Crystal, System, Functional, Remark, Segregation energy from a substitutional site in bulk Rh (negative if bound) (most stable site) [eV]
Mn solute at the Σ3 (112)[1-10] STGB in fcc Rh, one solute atom per 0.71 nm², PBEsol, the same calculation in r2SCAN missed its lab check, -0.02